r2SCAN+rVV10 on rev-vdW-DF2 geometries run on clean Cu(111), ordered monolayer of the thiol C12H23F3S (R-SH → RS* + ½ H2, R = 12,12,12-trifluorododecyl), 3.04 × 10¹⁴ molecules/cm², 1 per cell (remark: this kind of calculation missed its lab check; without the metal adatoms that real thiolates bind; such changes were mostly too negative) finished: coating-induced work function change = -0.29 eV